{"compound": "orthorhombic CoCuAl₂", "space_group": "Pmn2₁", "method": "PET-OMat-S (machine-learned potential)", "volume [A^3/atom]": 12.6}
{"compound": "rocksalt ZrN", "space_group": "Fm-3m", "system": "substitutional Mo on the Zr site, 1 in every 16 substituted", "method": "PBEsol", "cell length a [Å]": 4.536, "⟨dNN⟩ (dopant site, 6-fold coordination) [Å]": 2.275, "relative variation of the volume per atom [%]": -1.083}
{"compound": "orthorhombic LiBiCl₂Br₂", "space_group": "Cmmm", "system": "2D sheet, 3-layer stack", "method": "PBE0@PBE", "calculated smallest valence-to-conduction band gap at the same k-point [eV]": 4.470}
{"compound": "InGaAlN3", "space_group": "P21", "system": "(100) surface, 9.8 Å film", "method": "PBE", "VBM depth below vacuum [eV]": 5.42}
{"compound": "monoclinic ordered Al₀.₁₂₅Ga₀.₈₇₅P₀.₈₇₅Sb₀.₁₂₅", "space_group": "Cm", "method": "PBE+D3(BJ)", "hole effective mass (harmonic mean over directions) [m0]": 0.245, "energy of mixing ΔE_mix (reference states: Ga₈P₇Sb and Al₈P₇Sb, both in space group Cm) [meV atom⁻¹]": 3.577}
{"compound": "orthorhombic PtSi", "space_group": "Pnma", "experiment": "a = 5.93 Å (oP8, on the paper's own axes), density = 12.4 g/cm³ (orthorhombic, 298 K)", "method": "PBE", "cell length a [Å]": 5.661, "unit-cell parameter b [Å]": 3.635, "cell parameter along the c axis [Å]": 5.995, "mass density [g/cm3]": 12.02, "⟨dNN⟩ [Å]": 2.442, "minimum distance between any two atoms [Å]": 2.442}
{"compound": "trigonal In₅AlN₆", "space_group": "P3m1", "system": "neutral missing N atom (site 5 of 6), 36-atom supercell, referenced to the pure elements", "method": "PBEsol", "defect formation energy [eV]": 1.57}
{"compound": "orthorhombic CoNi₃Si₈", "space_group": "Pmmm", "method": "LDA", "density of states within about 0.4 eV of the Fermi energy [states/eV per atom]": 0.207}
{"compound": "trigonal HfNbSnS₆", "space_group": "P3m1", "method": "r²SCAN+rVV10+SOC", "density of states within about 0.4 eV of the Fermi energy [states/eV per atom]": 0.237}
{"compound": "Th2CeO6", "space_group": "Immm", "method": "PBEsol", "volume [A^3/atom]": 13.9}
{"compound": "cubic AgI", "space_group": "Fm-3m", "experiment": "AgI (phase not stated): band gap = 2.9 eV (approximate)", "method": "PBE0@PBE", "calculated band-gap energy [eV]": 2.24}
{"compound": "mäkinenite (NiSe)", "system": "(11-20) face, 4.9-Å-thick slab", "method": "PBEsol", "electron work function [eV]": 4.90}